DFT results

| crystal | space group | functional | remark | mixing enthalpy with respect to I4/mmm Mn2Al and I4/mmm Re2Al [meV/atom] |
|---|---|---|---|---|
| Al2ReMn3 | Amm2 | DFT-LDA | doubtful: it includes the strain energy of another functional's geometry | 23.16 |